Q: What does r²SCAN give for a Si dangling bond (backed by three Si, a centre of the Pb family) with added F near the interface of HfO2 on SiO2 on Si(110) (0.6 Å into the Si from interface 4, the lower (110) face of Si against SiO2) (remark: one site in one model; the site was built around H, so may be tight; a lower structure may be missing; not checked against measurements)?
A: The binding energy (positive = bound) relative to interstitial F located 6.5 Å into the Si, with the Fermi level at the Si valence band maximum is 2.70 eV, the energy released on capture of an interstitial F atom from 6.5 Å inside the Si with the Fermi level midway between the VBM and CBM of Si is 3.08 eV and the fluorine binding energy relative to its interstitial position 6.5 Å into the silicon (Fermi energy at the conduction-band minimum of Si, positive if favourable) is 2.91 eV.